We ran transition-state theory on rev-vdW-DF2//r2SCAN+rVV10 (no better than guessing on published processes) on the initial uptake of (cyclopentadienyl)tris(dimethylamido)hafnium with no inhibitor on bare NiSi(010), in the setting Pnma, whose b is the shortest axis versus amorphous SiO2 with 4.1 OH per nm² (precursor pressure at the surface 10 Pa) (remark: this method missed its lab check on sticking probabilities; first steps on ideal surfaces, not a film's selectivity; one patch of a glass that a learned potential made; the limits are for a further step that takes 1 s or no time; the slab has a lower form; this approach missed its lab check on selectivity; uptake on NiSi(010) may be too high) and found that its lower-bound log₁₀ uptake-rate ratio, NiSi(010)/SiO2, at 150 °C is -3.9, its lower-bound log₁₀ uptake-rate ratio, NiSi(010)/SiO2, at 250 °C is -5.3, its lower-bound log₁₀ uptake-rate ratio, NiSi(010)/SiO2, at 350 °C is -6.2, its upper limit of the base-10 logarithm of the uptake rate on NiSi(010) relative to SiO2 at 150 °C is 0.0, its upper limit of the base-10 logarithm of the uptake rate on NiSi(010) relative to SiO2 at 250 °C is 0.0 and its upper limit of the base-10 logarithm of the uptake rate on NiSi(010) relative to SiO2 at 350 °C is 0.0.